An O atom (bonded to 3 Ga; 2.59 Å from the defect) at an O vacancy holding one H (charge -1; as H on metal; the missing O was bonded to 1 In and 3 Ga; nearest metals Ga at 1.8 Å, Ga at 2.0 Å, In at 2.5 Å, Ga at 2.5 Å and Ga at 3.1 Å) in amorphous In-Ga-Zn-O (In:Ga:Zn = 1:4:1) was studied in LAK on r²SCAN geometries (remark: such values missed their lab check; a learned potential made the glass; metals trap two of the electrons, and in HSE06 such forms are almost never as stable as charge +1), where its ¹⁷O quadrupole coupling constant (C_Q) equals 4.89 MHz.
Within LAK on r²SCAN geometries, an O atom (bonded to 4 In at 2.12 to 2.25 Å) in a-InGaO (In:Ga = 2:1) (non-defective cell, melt-quench realization 4) (remark: such values missed their lab check; a learned potential made the glass; the sign means little, as η is near 1) is found to have a ¹⁷O quadrupole coupling constant (C_Q) of -2.40 MHz.
An O atom (bonded to 3 In; to 3 In and 1 Zn without the defect; 2.33 Å from the defect) at an O vacancy (charge +2; the missing O was bonded to 4 In; nearest metals In at 2.0 Å, In at 2.3 Å, In at 2.3 Å, In at 2.4 Å and Ga at 3.8 Å) in amorphous In-Ga-Zn-O (In:Ga:Zn = 2:3:1) was studied in HSE06 on r²SCAN geometries (remark: such values missed their lab check; a learned potential made the glass; includes a lasting rearrangement of the glass), where its ¹⁷O quadrupole coupling constant (C_Q) equals 5.26 MHz.
An O atom (bonded to 4 In; 2.43 Å from the defect) at an O vacancy (charge +2; the missing O was bonded to 2 In and 2 Zn; nearest metals Zn at 2.4 Å, In at 2.6 Å, Zn at 2.6 Å, In at 2.7 Å and In at 3.3 Å) in amorphous In-Ga-Zn oxide (In:Ga:Zn = 5:1:3) was studied in HSE06 on r²SCAN geometries (remark: such values missed their lab check; a learned potential made the glass; includes a lasting rearrangement of the glass), where its ¹⁷O quadrupole coupling constant (C_Q) equals -3.40 MHz.
Within r²SCAN, an O atom (bonded to 2 Ga and 1 Zn; 2.93 Å from the defect) at interstitial H (charge +1; as a hydroxyl; nearest metals Ga at 2.4 Å, In at 2.6 Å, Ga at 2.7 Å, Zn at 2.9 Å and Ga at 3.2 Å) in amorphous In-Ga-Zn oxide (In:Ga:Zn = 1:3:2) (remark: such values missed their lab check; a learned potential made the glass) is found to have a ¹⁷O quadrupole coupling constant (C_Q) of -4.50 MHz and a quadrupolar asymmetry parameter ηQ of 0.74.
An O atom (bonded to 1 Ga and 2 Zn; 2.99 Å from the defect) at an O vacancy with one H 3.9 Å away (charge -1; as H on metal; the missing O was bonded to 1 Ga and 3 Zn; the metals nearest to the vacant site are Zn at 1.5 Å, Zn at 1.6 Å, Zn at 1.8 Å, Zn at 2.0 Å and Zn at 3.3 Å) in a-GaZnO (Ga:Zn = 1:2) was studied in HSE06 on r²SCAN geometries (remark: such values missed their lab check; a learned potential made the glass; metals trap two of the electrons, and in HSE06 such forms are almost never as stable as charge +1; the sign means little, as η is near 1), where its ¹⁷O quadrupole coupling constant (C_Q) equals -4.07 MHz.
Within r²SCAN, an O atom (bonded to 2 In and 1 Ga; 3.09 Å from the defect) at interstitial H (charge -1; as a hydroxyl; nearest metals In at 2.6 Å, In at 2.6 Å, In at 2.7 Å, Ga at 3.1 Å and In at 3.1 Å) in amorphous In-Ga-Zn oxide (In:Ga:Zn = 4:1:1) (remark: such values missed their lab check; a learned potential made the glass; metals trap two of the electrons, and in HSE06 such forms are almost never as stable as charge +1; includes a lasting rearrangement of the glass) is found to have a ¹⁷O quadrupole coupling constant (C_Q) of 3.48 MHz and a quadrupolar asymmetry parameter ηQ of 0.72.
Within r²SCAN, an O atom (of a hydroxyl; neighbours Zn at 1.98 Å (which has 4 O), Ga at 2.03 Å (5 O); H at 0.968 Å; 0.97 Å from the defect) at interstitial H (charge +1; as a hydroxyl; nearest metals Zn at 2.3 Å, Ga at 2.4 Å, Zn at 2.8 Å, Ga at 3.0 Å and Ga at 3.1 Å) in a-GaZnO (Ga:Zn = 2:1) (remark: such values missed their lab check; a learned potential made the glass) is found to have a ¹⁷O quadrupole coupling constant (C_Q) of -6.02 MHz and a quadrupolar asymmetry parameter ηQ of 0.45.
An O atom (bonded to 4 Zn; 3.74 Å from the defect) at an O vacancy (charge +2; the missing O was bonded to 1 Ga and 2 Zn; nearest metals Ga at 2.4 Å, Zn at 2.7 Å, Zn at 2.7 Å, Zn at 2.7 Å and Zn at 2.8 Å) in a-GaZnO (Ga:Zn = 1:5) was studied in r²SCAN (remark: such values missed their lab check; a learned potential made the glass), where its ¹⁷O quadrupole coupling constant (C_Q) equals 1.42 MHz and its quadrupolar asymmetry parameter ηQ equals 0.70.
Within LAK on r²SCAN geometries, an O atom (bonded to 1 In, 1 Ga and 1 Zn; to 2 In, 1 Ga and 1 Zn without the defect; 2.62 Å from the defect) at an O vacancy with one H 3.7 Å away (charge -1; as H on metal; the missing O was bonded to 1 In, 1 Ga and 1 Zn; the metals nearest to the vacant site are In at 2.2 Å, In at 2.6 Å, Ga at 3.3 Å, Zn at 3.6 Å and Ga at 3.8 Å) in amorphous In-Ga-Zn-O (In:Ga:Zn = 2:1:1) (remark: such values missed their lab check; a learned potential made the glass; it may ionize in a larger cell; metals trap two of the electrons, and in HSE06 such forms are almost never as stable as charge +1; includes a lasting rearrangement of the glass) is found to have a ¹⁷O quadrupole coupling constant (C_Q) of 5.84 MHz.
An O atom (bonded to 2 In and 2 Ga at 1.89 to 2.29 Å) (the lower in coupling of 2 such) in amorphous In-Ga oxide (In:Ga = 1:1) (defect-free, quenched sample 8) was studied in LAK on r²SCAN geometries (remark: such values missed their lab check; a learned potential made the glass), where its ¹⁷O quadrupole coupling constant (C_Q) equals -2.36 MHz.
An O atom (bonded to 4 In; to 3 In without the defect; 2.45 Å from the defect) at an O vacancy holding one H (charge -1; as H on metal; the missing O was bonded to 3 In; nearest metals In at 1.7 Å, In at 1.9 Å, In at 2.2 Å, In at 3.3 Å and In at 3.7 Å) in In2O3 in the amorphous state was studied in HSE06 on r²SCAN geometries (remark: such values missed their lab check; a learned potential made the glass; the structure isn't a minimum in HSE06; it may ionize in a larger cell; metals trap two of the electrons, and in HSE06 such forms are almost never as stable as charge +1), where its ¹⁷O quadrupole coupling constant (C_Q) equals 2.95 MHz.
An O atom (bonded to 1 In and 2 Ga at 1.90 to 2.09 Å) in a-InGaO (In:Ga = 1:2) (non-defective cell, melt-quench realization 4) was studied in LAK on r²SCAN geometries (remark: such values missed their lab check; a learned potential made the glass), where its ¹⁷O quadrupole coupling constant (C_Q) equals 4.74 MHz.
Within HSE06 on r²SCAN geometries, an O atom (bonded to 2 In and 1 Ga; 1.96 Å from the defect) at an O vacancy (charge +2; the missing O was bonded to 1 In and 2 Ga; nearest metals In at 2.3 Å, Ga at 2.3 Å, Ga at 2.4 Å, In at 2.9 Å and In at 3.4 Å) in amorphous In-Ga-Zn oxide (In:Ga:Zn = 3:2:1) (remark: such values missed their lab check; a learned potential made the glass; includes a lasting rearrangement of the glass; the sign means little, as η is near 1) is found to have a ¹⁷O quadrupole coupling constant (C_Q) of 5.78 MHz.
An O atom (bonded to 1 In and 3 Zn; 2.56 Å from the defect) at interstitial H (charge -1; as H on metal; nearest metals Zn at 1.6 Å, In at 1.9 Å, Zn at 2.2 Å, Zn at 3.1 Å and In at 3.2 Å) in a-InZnO (In:Zn = 1:5) was studied in r²SCAN (remark: such values missed their lab check; a learned potential made the glass; usually not the lowest form at this charge; includes a lasting rearrangement of the glass), where its ¹⁷O quadrupole coupling constant (C_Q) equals 1.75 MHz and its quadrupolar asymmetry parameter ηQ equals 0.47.
Within HSE06 on r²SCAN geometries, an O atom (bonded to 3 Ga; to 4 Ga without the defect; 2.64 Å from the defect) at an O vacancy with one H 2.8 Å away (charge -1; as H on metal; the missing O was bonded to 3 Ga; the metals nearest to the vacant site are Ga at 1.5 Å, Ga at 1.6 Å, Ga at 2.3 Å, Ga at 2.9 Å and Ga at 3.1 Å) in amorphous Ga-Zn oxide (Ga:Zn = 5:1) (remark: such values missed their lab check; a learned potential made the glass; metals trap two of the electrons) is found to have a ¹⁷O quadrupole coupling constant (C_Q) of 3.47 MHz.
An O atom (bonded to 2 In and 1 Zn; to 3 In and 1 Zn without the defect; 3.69 Å from the defect) at an O vacancy holding one H (charge -1; as H on metal; the missing O was bonded to 2 In and 2 Zn; nearest metals In at 1.7 Å, Zn at 1.9 Å, In at 2.1 Å, Zn at 2.4 Å and Ga at 3.4 Å) in amorphous InGaZnO4 (cooled at 3 K/ps) was studied in r²SCAN (remark: such values missed their lab check; a learned potential made the glass; it may ionize in a larger cell; metals trap two of the electrons, and in HSE06 such forms are almost never as stable as charge +1), where its ¹⁷O quadrupole coupling constant (C_Q) equals 4.71 MHz and its quadrupolar asymmetry parameter ηQ equals 0.71.
An O atom (bonded to 2 Ga and 2 Zn; to 1 Ga and 2 Zn without the defect; 3.80 Å from the defect) at an O vacancy with one H 3.6 Å away (charge -1; as H on metal; the missing O was bonded to 4 Zn; the metals nearest to the vacant site are Zn at 1.6 Å, In at 1.6 Å, Zn at 1.9 Å, Zn at 3.3 Å and Zn at 3.5 Å) in amorphous In-Ga-Zn-O (In:Ga:Zn = 1:3:6) was studied in HSE06 on r²SCAN geometries (remark: such values missed their lab check; a learned potential made the glass; metals trap two of the electrons, and in HSE06 such forms are almost never as stable as charge +1), where its ¹⁷O quadrupole coupling constant (C_Q) equals 2.00 MHz.
Within r²SCAN, an O atom (bonded to 1 Ga and 3 Zn; 3.36 Å from the defect) at interstitial H (charge -1; as a hydroxyl; nearest metals Ga at 2.5 Å, Zn at 2.6 Å, Zn at 2.8 Å, Zn at 2.8 Å and Ga at 3.1 Å) in a-GaZnO (Ga:Zn = 1:1) (remark: such values missed their lab check; a learned potential made the glass; metals trap two of the electrons; includes a lasting rearrangement of the glass) is found to have a ¹⁷O quadrupole coupling constant (C_Q) of 3.83 MHz and a quadrupolar asymmetry parameter ηQ of 0.35.
An O atom (bonded to 1 In, 1 Ga and 1 Zn; 2.64 Å from the defect) at an O vacancy holding two H (charge 0; as two H on metals; the missing O was bonded to 2 In and 2 Zn; nearest metals In at 2.0 Å, Zn at 2.1 Å, Zn at 2.2 Å, In at 2.9 Å and Ga at 3.1 Å) in amorphous In-Ga-Zn-O (In:Ga:Zn = 1:1:4) was studied in HSE06 on r²SCAN geometries (remark: such values missed their lab check; a learned potential made the glass), where its ¹⁷O quadrupole coupling constant (C_Q) equals 5.15 MHz.
An O atom (bonded to 4 In; 3.74 Å from the defect) at interstitial H (charge +1; as a hydroxyl; nearest metals In at 2.6 Å, In at 2.6 Å, In at 2.6 Å, In at 2.8 Å and In at 3.2 Å) in amorphous In-Ga oxide (In:Ga = 3:1) was studied in LAK on r²SCAN geometries (remark: such values missed their lab check; a learned potential made the glass; includes a lasting rearrangement of the glass), where its ¹⁷O quadrupole coupling constant (C_Q) equals 1.03 MHz.
Within HSE06 on r²SCAN geometries, an O atom (bonded to 2 In and 2 Zn; 3.39 Å from the defect) at an O vacancy (charge 0; the missing O was bonded to 2 In and 2 Zn; nearest metals In at 1.5 Å, In at 2.0 Å, Zn at 2.5 Å, Zn at 2.9 Å and Zn at 3.0 Å) in a-InZnO (In:Zn = 1:3) (remark: such values missed their lab check; a learned potential made the glass; includes a lasting rearrangement of the glass) is found to have a ¹⁷O quadrupole coupling constant (C_Q) of 4.58 MHz.
Within HSE06 on r²SCAN geometries, an O atom (bonded to 3 In and 1 Zn; 3.96 Å from the defect) at interstitial H (charge -1; as H on metal; nearest metals Zn at 1.7 Å, In at 2.0 Å, Zn at 2.5 Å, In at 3.1 Å and In at 3.3 Å) in a-InZnO (In:Zn = 2:1) (remark: such values missed their lab check; a learned potential made the glass; usually not the lowest form at this charge; includes a lasting rearrangement of the glass) is found to have a ¹⁷O quadrupole coupling constant (C_Q) of 2.58 MHz.
Within LAK on r²SCAN geometries, an O atom (bonded to 1 In and 2 Ga; 2.91 Å from the defect) at an O vacancy (charge +2; the missing O was bonded to 1 In and 2 Ga; nearest metals Ga at 2.1 Å, Ga at 2.4 Å, In at 2.5 Å, Ga at 3.6 Å and Ga at 3.6 Å) in amorphous In-Ga oxide (In:Ga = 1:5) (remark: such values missed their lab check; a learned potential made the glass; includes a lasting rearrangement of the glass) is found to have a ¹⁷O quadrupole coupling constant (C_Q) of 3.93 MHz.